Crystal & Symmetry & Case & Functional & Remark & Formation energy [eV] \\
\hline
GeSSe & C2 & neutral Li interstitial (Li$_{i}$), 36-atom cell, from the pure elements & DFT (PBEsol) & - & -1.05 \\
Hf$_3$ZrO$_8$ & I$\bar{4}$2m & neutral O-site vacancy (VO) (next to 2 Hf), 24-atom cell, from the pure elements & LAK & doubtful: it includes the strain energy of another functional's geometry & 6.56 \\